We ran DFT-r2SCAN on TaPt$_3$ (Pm-3m, No. 221) and found that its bulk modulus is 283 GPa. We ran DFT-r2SCAN on ThC (P63/mmc) and found that its energy of formation is -0.4 eV per atom. As measured, ThC (Fm-3m) has a formation enthalpy of -125.6 kJ/mol (298 K). We ran r2SCAN+rVV10 on CaAl2Te4 (P4/nbm) and found that its volume is 31 Å³ per atom. When RhVS$_4$ (P4$_1$22, No. 91) is calculated with r2SCAN+rVV10, the energy of formation is -0.7 eV per atom. We ran DFT-r2SCAN on SbF$_3$ (Ama2, No. 40) and found that its energy of formation is -2.5 eV per atom. As measured, SbF3 (Ama2) has a formation enthalpy of -915.5 kJ/mol (orthorhombic, 298 K). When the (10-11) surface plane of NaFe$_4$In$_2$SbO$_{12}$ (R3, No. 146) is calculated with r2SCAN+U, the surface energy is 1.3 J/m². We ran r2SCAN+rVV10 on the (100) surface of CdSnSb2 (P21/c) and found that its surface energy is 0.4 J/m². We ran r2SCAN+D4 on the (001) surface of W3Se2S14 (P1) and found that its surface energy is 0.1 J/m². When CoInSn$_2$ (Cmcm, No. 63) is calculated with DFT-r2SCAN, the net moment is 0.0 μB per atom. When Y$_2$PtZrO$_6$ (C2/m, No. 12) is calculated with DFT-HSE06, the computed least direct gap is 2.92 eV and the computed band gap with spin-orbit coupling is 2.64 eV. When BaSr$_6$Ga$_4$HfTa$_4$O$_{24}$ (P1, No. 1) is calculated with DFT-r2SCAN, the net moment is 0.0 μB per atom. When Zr$_3$Se$_5$ (P-1, No. 2) (spin polarisation off) is calculated with r2SCAN+rVV10, the density is 5.76 g/cm³, the cohesive energy is 5.53 eV/atom and the states at Fermi level is 0.291 per eV per atom. We ran DFT-r2SCAN on Ti$_3$(CN$_2$)$_4$ (P6$_3$/mmc, No. 194) and found that its energy of formation is -0.5 eV per atom. We ran r2SCAN+rVV10 on Ag2CuSbO4 (P1) (remark: the magnetic order is undecided) and found that its net moment is 0.1 μB per atom. We ran DFT-HSE06 on Na2SnOsO6 (P-1) and found that its computed least direct gap is 2.06 eV. When the (0 0 1) surface plane of FeF$_3$ (P2$_1$/m, No. 11) is calculated with r2SCAN+U (remark: may be polar), the surface energy is 1.0 J/m². When InIrO (P-1, No. 2) is calculated with DFT-r2SCAN (remark: the magnetic order is undecided), the net moment is 0.0 μB per atom. When Fe$_{21}$Ga$_7$O$_{40}$ (P1, No. 1) is calculated with r2SCAN+U, the bulk modulus is 183 GPa. We ran DFT-HSE06 on Ni$_2$CoO$_3$ (P6$_3$/mmc, No. 194) and found that its mean altermagnetic splitting in HSE06 is 0.013 eV. We ran DFT-r2SCAN on Hf$_2$Mn$_3$Ge (R-3m, No. 166) and found that its density is 10.45 g/cm³, its energy above competing phases is 91 meV/atom, its cohesive energy is 4.70 eV/atom and its states at Fermi level is 0.72 per eV per atom. When Pb$_4$OSe$_3$ (Pm-3m, No. 221) is calculated with r2SCAN+rVV10, the energy of formation is -0.5 eV per atom. When Cu$_2$FeAlO$_5$ (P2/c, No. 13) is calculated with r2SCAN+U, the volume is 10 Å³ per atom. When NiAs-type CrSe (P6$_3$/mmc, No. 194) is calculated with r2SCAN+rVV10, by a search for non-collinear orders, the net moment with spins free to turn is 2.24 μB per formula unit. When YFeAsO$_6$ (Pna2$_1$, No. 33) is calculated with r2SCAN+U+rVV10, the volume is 11 Å³ per atom. When V3O4 (P2/c) is calculated with DFT-r2SCAN, the swelling on filling with Li is 1.1 %, the mean voltage on filling with Li is 2.03 V, the mean binding energy of Li in the voids is 2.03 eV, the Li atoms taken up per formula unit is 0.5 and the energy above rivals once filled with Li is 18 meV per atom. We ran DFT (LDA) on VSe$_2$ (P-3m1, No. 164) and found that its net moment is 0.0 μB per atom. When the (1 0 1) surface plane of ice VIII (H$_2$O) is calculated with DFT-r2SCAN, the surface energy is 0.2 J/m². When H2O (ice, P63/mmc) is measured, the mean surface energy is 0.11 J/m² (just below melting point, approximate). When BiI$_2$F (P-3m1, No. 164) is calculated with DFT-HSE06, the computed band gap is 1.8 eV. When Rh2S3 (R-3c) is calculated with HSE06, on r2SCAN's cells, the HSE06 gap's slope with pressure is -2.3 meV per GPa and the HSE06 gap's slope with the logarithm of the volume is 0.35 eV. When Al$_4$SiC$_2$ (Pm, No. 6) is calculated with DFT-r2SCAN, the density is 2.87 g/cm³, the energy above competing phases is 84 meV/atom, the cohesive energy is 4.97 eV/atom and the states at Fermi level is 0.16 per eV per atom. We ran r2SCAN+rVV10 on Li$_5$AsO (C2/c, No. 15) and found that its energy of formation is -1.3 eV per atom. We ran r2SCAN+U on TiVO$_4$ (Cmmm, No. 65) and found that its bulk modulus is 250 GPa.